Calculated properties

With transition-state theory on r²SCAN+rVV10 (no better than guessing on published processes), we obtain for the initial uptake of bis(ethylcyclopentadienyl)ruthenium after the inhibitor acetic acid (100 Pa; a full layer wherever it stays) on bare Ru(0001) versus amorphous Si3N4 with 4.3 NH2 and 4.3 NH per nm² (precursor at 10 Pa) (remark: this method missed its lab check on sticking probabilities; first steps on ideal surfaces, not a film's selectivity; one patch of a glass that a learned potential made; the slab has a lower form; this approach missed its lab check on selectivity; uptake on Ru(0001) is rough; uptake on Si3N4 may be too low) a base-10 logarithm of the uptake rate on Ru(0001) relative to Si3N4 at 150 °C of -7.8, a base-10 logarithm of the uptake rate on Ru(0001) relative to Si3N4 at 250 °C of -6.3 and a base-10 logarithm of the uptake rate on Ru(0001) relative to Si3N4 at 350 °C of -5.3.